Simulation summary

According to r2SCAN, the (001) tetragonal AgAl3As2Se2 surface (P-4m2) has an ionization energy of 5.49 eV.

According to r2SCAN, the (010) orthorhombic BaPbSi2O6 surface (Cmcm) has an ionization energy of 4.58 eV.

According to r2SCAN, the (0001) surface of BeGaBO4 (R-3) has an ionization energy of 6.94 eV.

According to r2SCAN+rVV10, the (120) tetragonal ordered In0.2Al0.8N surface (I-4) has an ionization energy of 5.61 eV.

According to r2SCAN+rVV10, the (110) cristobalite-like germanium(IV) selenide surface (I-42d) has an ionization energy of 5.96 eV.

According to r2SCAN+rVV10, the (011) surface of Tl2SrTiS4 (P21212) has an ionization energy of 5.49 eV.

At the r2SCAN+rVV10 level, the (0001) 2H-tungsten(IV) selenide surface shows an ionization energy of 5.25 eV. In experiments on the (0001) surface of WSe2 (P63/mmc), the ionisation energy is 5.3 eV ((0001) face, photoemission).

At the r2SCAN level, the (101) surface of Cs4Tl2Ti2O7 (P21/c) shows an ionization energy of 3.47 eV.